Crystal, Symmetry, Functional, Result
CaMoO3, Pnma, r2SCAN+U, energy of a vacancy of O in a face 3.91 eV
AsCd2Sb3Sn2, "C2, no. 5", DFT-r2SCAN, density 5.64 g/cm³; energy above competing phases 9 meV/atom; cohesive energy 2.50 eV/atom; states at Fermi level 0.00 per eV per atom